Simulation summary

monoclinic Ba₃SrPt₂I₂ (Pm) was studied in HSE06 hybrid DFT, where its calculated band gap E_g equals 0.00 eV.

Within SCAN+rVV10, rhombohedral LiSiNO (R3m) is found to have a calculated band gap E_g of 4.70 eV.

rhombohedral Sn₅S₂Se₂Te (R3m) (biaxially strained by +2.4% in the (10-10) plane, cell otherwise fixed) was studied in GW (G₀W₀@r2SCAN) (remark: doubtful: the cells may differ in a second way, such as a distortion that only some of them made, so their differences needn't come from the stated change), where its calculated band gap E_g equals 0.30 eV.

Within RS-DDH+SOC, monoclinic TeSe₃O₁₂ (P2) (applied [001]–[010] shear of +3%) is found to have a calculated band gap E_g of 3.37 eV.

Within HSE06 hybrid DFT, MnHfBr6 (R-3) (on the lattice of MnPtBr6) is found to have a calculated band gap E_g of 3.62 eV.

tetragonal YZnSn₂ (P4/nmm) (-0.5% (001) biaxial strain) was studied in r2SCAN+SOC, where its calculated band gap E_g equals 0.00 eV.

Pd5Zn2Cu (I4/mmm) (on the lattice of Pd5Au2Cu) was studied in HSE12, where its calculated band gap E_g equals 0.00 eV.

orthorhombic Cd₂HgZnSTe₃ (Amm2) was studied in HSE06 hybrid DFT, where its calculated band gap E_g equals 0.58 eV.